At the r2SCAN meta-GGA level, C at the Σ19 (116)[1-10] symmetric tilt grain boundary in bcc Mo (most stable site, one solute atom per 0.61 nm²) shows a shortest C-Mo distance from the solute of 2.13 Å, a Bader charge of the C solute of -1.53 e and a Voronoi volume of the C solute of 10.3 Å³.